Within r²SCAN+rVV10, C$_{10}$H$_{10}$Br$_{2}$N$_{2}$O$_{3}$ (P-1) is found to have a m$_{e}$* of 4.40 m_e. Na3Nd2AcTe6 (C2/m) was studied in r²SCAN+rVV10, where its m$_{e}$* equals 0.46 m_e.